Calculated properties

When Ca<sub>Si</sub> in 4H-SiC (polytype 4H, cubic (k) Si site, charge state -2, N<sub>def</sub> = 1E20 cm^-3, direction-averaged, carrier scattering of phonons omitted) is calculated with HSE06 (partly with r2SCAN force constants) + T-matrix and Boltzmann transport (remark: the same calculation in r2SCAN missed its lab check on dopants that give free carriers; the defect's scattering is probably a little low; from a small supercell, whose images affect the defect strongly), the phonon thermal conductivity k<sub>ph</sub> at 300 K for a Casimir length of 20 nm is 25.5 W/m·K, the phonon thermal conductivity k<sub>ph</sub> at 300 K for a Casimir length of 100 nm is 53.9 W/m·K and the phonon thermal conductivity k<sub>ph</sub> at 300 K for a Casimir length of 1000 nm is 91.8 W/m·K.